According to HISS, C on O's site with added H near the interface of amorphous SiO2 on amorphous InGaZnO4 (model 2) (6.6 Å into the amorphous InGaZnO4 from interface 1) (remark: one site in one model; a metastable level in HSE06; the glass itself may hold the carrier; the passivant doesn't stay bonded at the defect; includes a wider rearrangement of the stack; the same calculation in HSE06 missed its lab check) has a defect level (+1/0) above EV of a-InGaZnO4 of 3.13 eV.
According to HSE06, an O vacancy with added N near the interface of amorphous Al2O3 on amorphous InGaZnO4 (1.4 Å into the amorphous Al2O3 from interface 2) (remark: one site in one model; one charge is only metastable; the passivant doesn't stay bonded at the defect; includes a wider rearrangement of the stack; an unsure charge correction; this method missed its lab check) has a defect level (+4/+3) above EV of a-InGaZnO4 of 2.99 eV.